We ran PET-MAD-S 1.6 (machine-learned potential) on a Ge2HfSi2Ti(110) slab in #22 (film 4.4 angstroms in thickness) and found that its specific surface energy is 1.19 J/m².
We ran MACE-MPA-0 (machine-learned potential) on an Al5Cu2(010) slab in #2 (film 5.7 angstroms in thickness) (remark: doubtful) and found that its specific surface energy is 0.82 J/m².
We ran MACE-MPA-0 (machine-learned potential) on a wurtzite cadmium telluride(10-10) slab in #186 (film 4.0 angstroms in thickness) and found that its specific surface energy is 0.14 J/m².
We ran DFT-PBE on an Al4AsP2Sb(010) slab in #8 (film 10.1 angstroms in thickness) and found that its specific surface energy is 0.64 J/m².
When a scheelite-type strontium tungstate(001) slab (film 5.9 angstroms in thickness) is calculated with WC (remark: doubtful: it includes the strain energy of another functional's geometry), the specific surface energy is 0.51 J/m².
When a B2 AgLi(110) slab (film 13.4 angstroms in thickness) is calculated with DFT-PBE, the specific surface energy is 0.61 J/m².
When a CdInO4Sc(11-20) slab in #160 (film 8.7 angstroms in thickness) is calculated with DFT-PBE, the specific surface energy is 0.92 J/m².
When a rock-salt lutetium bismuthide(001) slab in #225 (film 18.4 angstroms in thickness) is calculated with DFT (LDA) (remark: doubtful: it includes the strain energy of another functional's geometry), the specific surface energy is 0.68 J/m².